non-crystalline In–Ga–Zn oxide with [In]:[Ga]:[Zn] = 2:3:1, 36 Ga atoms, defect-free, quenched sample 6 by r²SCAN (remark: not checked against measurements; a learned potential made the glass) => standard deviation of per-atom Ga 1s binding-energy shifts in the initial-state approximation 0.26 eV, minimum initial-state Ga 1s binding energy shift relative to the mean -0.46 eV, initial-state EB,max − ⟨EB⟩ for the Ga 1s level of these atoms 0.50 eV
non-crystalline In–Ga–Zn oxide with [In]:[Ga]:[Zn] = 3:2:1, 24 Ga atoms, defect-free, quenched sample 5 by r²SCAN (remark: not checked against measurements; a learned potential made the glass) => standard deviation of per-atom Ga 1s binding-energy shifts in the initial-state approximation 0.18 eV, minimum initial-state Ga 1s binding energy shift relative to the mean -0.61 eV, initial-state EB,max − ⟨EB⟩ for the Ga 1s level of these atoms 0.34 eV